Computed values

the (110) NaLa3Tl4 surface (Im-3m) was studied in RPBE, where its adsorption energy of intact N2 (RPBE) equals -1.04 eV. Within RPBE, the (001) surface of ScTiCo2Si2 (P21/m) is found to have an adsorption energy of intact N2 (RPBE) of -0.89 eV. Within RPBE, the (101) LuCoSi surface (Pnma) is found to have an adsorption energy of intact N2 (RPBE) of -0.94 eV. the (130) YbSc4O6 surface (Cmcm) was studied in RPBE, where its adsorption energy of intact N2 (RPBE) equals -0.81 eV. Within RPBE, the (001) Ta2TcB2 surface (Pmmn) is found to have an adsorption energy of intact N2 (RPBE) of -1.15 eV. Within RPBE, the (10-12) surface of Y2Co3Ga (P63/mmc) is found to have an adsorption energy of intact N2 (RPBE) of -0.84 eV. the (10-12) Sc2Co3Si surface (P6_3/mmc) was studied in RPBE, where its adsorption energy of intact N2 (RPBE) equals -0.90 eV. The (010) surface of Mg3MnCo4Ni (Imma) was studied in RPBE, where its adsorption energy of intact N2 (RPBE) equals -0.47 eV. the (111) fcc Fe23B6 surface was studied in RPBE, where its adsorption energy of intact N2 (RPBE) equals -0.38 eV. Within RPBE, the (111) MnFe2Ni surface (P4/mmm) is found to have an adsorption energy of intact N2 (RPBE) of -0.12 eV.